We ran r²SCAN+rVV10 on the reaction O-SiH(NMe2)2* + H2O → O-SiH(NMe2)(OH)* + HNMe2 (co-reactant's ligand exchange; following O-H* + SiH(NMe2)3 → O-SiH(NMe2)2* + HNMe2; the grafted Si is bonded to one O of the surface) on hydroxylated α-Al<sub>2</sub>O<sub>3</sub>(0001) (15.3 bridging OH nm⁻²) (cell area 1.37 nm²) and found that its length of the new Si-O bond in the product is 1.65 Å.